Calculations on MgTi₂C [R3̄m] with r²SCAN+SOC yield a volume of 15.4 Å³/atom.
With SevenNet-l3i5+D3(BJ) (machine-learned potential), we obtain for TiAs₂O₆F₂ [P3̄m1] a volume of 14.4 Å³/atom.
Calculations on Na₂CdSiSeTe₃ [Cm] with r²SCAN0+SOC yield a volume of 30.9 Å³/atom.
With DFT-PBEsol, we obtain for ordered Sc₀.₂Ga₀.₈N [I4/m] a volume of 9.8 Å³/atom.